| Compound | Symmetry | Case | Theory | Result |
|---|---|---|---|---|
| ordered Ge1.5Si1.5N4 | R3 | neutral Si self-interstitial (Si(i)), simulation box of 28 atoms | HSE06@PBE | computed max. energy gap near E_F 2.267 eV; computed occupied-unoccupied gap 2.267 eV |
| Bi3SbSeS2Te3 | Cm | - | r2SCAN+D3(BJ) | computed E_gap 0.75 eV |